DFT results

At the MACE-MPA-0 (machine-learned potential) level, BaHgSi (P6₃/mmc) shows a bulk modulus of 43 GPa. At the SevenNet-l3i5 (machine-learned potential) level, Ti3MoSe6 (R-3) shows a bulk modulus of 66 GPa. According to r2SCAN meta-GGA, Cu₃K₂P₂Rb (R3̄m) has a bulk modulus of 29 GPa. According to MACE-MPA-0 (machine-learned potential), GaO₃Y (Pm3̄m) has a bulk modulus of 189 GPa.